DFT results

Within r2SCAN, F7 Mn2 Mo1 [C2, no. 5] is found to have a density of 4.23 g/cm³, an energy above competing phases of 30 meV/atom and a cohesive energy of 4.57 eV/atom.